{"compound": "NbP", "space_group": "I4₁md, #109", "system": "ε_biax = +3% in the (110) plane", "method": "GGA-PBEsol", "volume [Å³/atom]": 16}